Calculated properties

formula	symmetry	system	method	result
orthorhombic Sn4Ir	Ccce	(001) in-plane biaxial strain of +1.5%, no out-of-plane cell relaxation	revPBE	density of states within about 0.2 eV of the Fermi level 0.389 states/eV per atom
rock-salt YTe	Fm-3m	-	LAK	density of states within about 0.2 eV of the Fermi level 0.587 states/eV per atom; mean Fermi velocity 7.910 10⁵ m/s